At the r²SCAN level, MgScVS4 in Imma shows a quadrupole coupling size (Sc) of 2.38 MHz, a highest NQR line (Sc) of 0.500 MHz, a field gradient Vzz (V) of -7.01 ×10²¹ V/m², a field gradient's asymmetry (V) of 0.50, a quadrupole coupling size (V) of 8.81 MHz and a highest NQR line (V) of 1.84 MHz.

According to r²SCAN, In3CuPt4Ba2 in #115 has an absorption of a small sphere in water (400 to 700 nm) of 25 μm²/μm³ and an absorption of a small sphere in water (700 to 1350 nm) of 6.1 μm²/μm³.

According to r²SCAN, ZnCuPdY in #160 has a unscreened plasma energy of free electrons of 5.93 eV, a least unscreened plasma energy over polarisations of 4.10 eV, a lowest plasmon of 12.63 eV, a plasmonic quality −ε1/ε2 at 633 nm of 0.66, a sunlight absorbed by an opaque piece of 32 % and a daylight through a 10 nm film of 40 %.

According to HSE06, Hg2CdO6S in #2 has a theoretical band gap of 3.1 eV.

According to r²SCAN, RuCoMgP2 in #119 has a mean Bader charge (Mg) of 1.67 e, a mean Bader charge (Co) of -0.03 e, a mean Bader charge (Ru) of -0.45 e and a mean Bader charge (P) of -0.59 e.

According to r²SCAN, HfCu2Sr2S5 in #12 has a shear modulus of 34.0 GPa, a Young's modulus of 86.4 GPa, a Poisson ratio of 0.27, a density of 5.16 g/cm³, a hydrostatic bulk modulus of 62.1 GPa and a universal anisotropy index of 0.62.

At the r²SCAN level, Hf5Co4Pd in P4/mmm shows a states at the Fermi level of 0.56 per eV per atom.

According to r2SCAN+rVV10 shifted to the HSE06 gap, RbPSe2S in #71 has a theoretical onset above band gap of 0.29 eV, an onset of direct absorption at 10 per μm of 2.99 eV, a direct absorption at 589 nm of 0.70 per μm and an efficiency of an ideal solar cell 0.5 μm thick by direct absorption of 16.8 %.

According to r²SCAN, Zn6Sb in #123 (remark: elastically unstable) has a density of 7.03 g/cm³.

At the r²SCAN level, Sc4Ba3O9 in #166 shows a mean Bader charge (Ba) of 1.53 e, a mean Bader charge (Sc) of 2.05 e and a mean Bader charge (O) of -1.42 e.

At the r²SCAN level, ZnLa2O2 in #139 shows an interband ε2 (3 eV) of 3.6 and an interband ε2 (5 eV) of 4.0.

According to r2SCAN+rVV10, Ni(H2PO2)2·6H2O in #15 has a mean Bader charge (Ni) of 1.41 e, a mean Bader charge (H) of 0.34 e, a mean Bader charge (P) of 3.43 e and a mean Bader charge (O) of -1.37 e.

At the r²SCAN level, TaGdC2 in #166 shows a mean Bader basin volume (Gd) of 14.6 Å³, a mean Bader basin volume (Ta) of 11.5 Å³ and a mean Bader basin volume (C) of 13.7 Å³.

At the r2SCAN+U level, K3PuO4(OH)2·2H2O in #14 shows an energy above hull of 0.0 meV/atom and a density of 3.79 g/cm³.

At the r²SCAN level, RbAsBrF3 in #2 shows a formation energy of -2.2 eV per atom.

At the r²SCAN level, y-yttrium pyrosilicate shows a mean Bader charge (Y) of 2.33 e, a mean Bader charge (Si) of 3.31 e and a mean Bader charge (O) of -1.61 e.